crystal & symmetry & system & method & result \\
\hline
Ca1 Nb2 O6(010) surface & C2/m, No. 12 & 3.8 Å slab & r2SCAN+D3(BJ)-ATM & ionization potential (IP) 7.47 eV \\
In1 Nb1 Ta1 & I4mm, No. 107 & - & r2SCAN & density of electronic states g(E) within roughly 0.2 eV on either side of the Fermi level 0.675 states/eV per atom; mean Fermi speed 4.039 10⁵ m/s \\